First-principles data

Si2N2O (space group Cmc21), O on N's site, net spin 0 μB at charge +1 and 1 μB at charge 0 by HSE06 hybrid DFT (remark: one charge is never the lowest (negative U); one vibration describes it poorly; such values missed their lab check) => S_HR in charge state +1, from the geometry of charge state 0 48, effective phonon energy at charge +1, +1/0 configuration coordinate 59 meV, effective phonon energy at charge 0, +1/0 configuration coordinate 45 meV, full width at half maximum of the emission band at 0 K for hole capture at charge 0 0.62 eV
α-aluminium oxide, iron interstitial (Fe_i), total magnetic moment 1 μB for q = -1 and 2 μB for q = -2 by r2SCAN meta-GGA (remark: one charge is never the lowest (negative U); the spin is unsure; a lower electronic state was found; one vibration describes it poorly; such values missed their lab check) => S_HR in charge state -1, from the geometry of charge state -2 38, effective phonon energy at charge -1, -1/-2 configuration coordinate 42 meV, effective phonon energy at charge -2, -1/-2 configuration coordinate 43 meV
wurtzite ZnO (space group P63mc), Ru on Zn's site, net spin 4 μB at charge +2 and 5 μB at charge +1, in a metastable form at charge +2 by r2SCAN meta-GGA (remark: one vibration describes it poorly; from an extrapolated curve; such values missed their lab check) => S_HR in charge state +2, from the geometry of charge state +1 30, S_HR in charge state +1, from the geometry of charge state +2 45
monoclinic HfO2 (space group P21/c), interstitial H next to interstitial O, net spin 1 μB at charge +2 and 0 μB at charge +1, in a metastable form at charge +1 by HISS (remark: the pair isn't bound at some charges; one vibration describes it poorly; one charge is only metastable; from an extrapolated curve; such values missed their lab check) => S_HR in charge state +2, from the geometry of charge state +1 59
hexagonal lanthanum(III) oxide, germanium incorporated on the lanthanum sublattice (Ge_La), total magnetic moment 0 μB for q = -1 and 1 μB for q = -2 by HSE06 hybrid DFT (remark: one charge is never the lowest (negative U); one vibration describes it poorly; such values missed their lab check) => S_HR in charge state -1, from the geometry of charge state -2 75, effective phonon energy at charge -1, -1/-2 configuration coordinate 24 meV, effective phonon energy at charge -2, -1/-2 configuration coordinate 19 meV
α-quartz silicon(IV) oxide (space group P3221), carbon–lithium defect pair (C_O–Li_i), spin-polarized, total moment 1 μB at charge state +2 and 2 μB at charge state +1, not the lowest-energy structure but a metastable one at charge state +1 by HSE06 hybrid DFT (remark: one charge is never the lowest (negative U); the pair isn't bound at some charges; one vibration describes it poorly; from an extrapolated curve; such values missed their lab check) => S_HR in charge state +1, from the geometry of charge state +2 150
elemental silicon (Si), germanium–silicon defect pair (Ge_Si–Si_i), spin-polarized, total moment 1 μB at charge state +1 and 0 μB at charge state 0, not the lowest-energy structure but a metastable one at charge state +1 by r2SCAN meta-GGA (remark: it has rearranged away from the named sites; one charge is never the lowest (negative U); one vibration describes it poorly; such values missed their lab check) => S_HR in charge state +1, from the geometry of charge state 0 24, effective phonon energy at charge +1, +1/0 configuration coordinate 10 meV, S_HR in charge state 0, from the geometry of charge state +1 23, effective phonon energy at charge 0, +1/0 configuration coordinate 14 meV, luminescence band width at 0 K for capture of an electron by the defect with charge +1 0.11 eV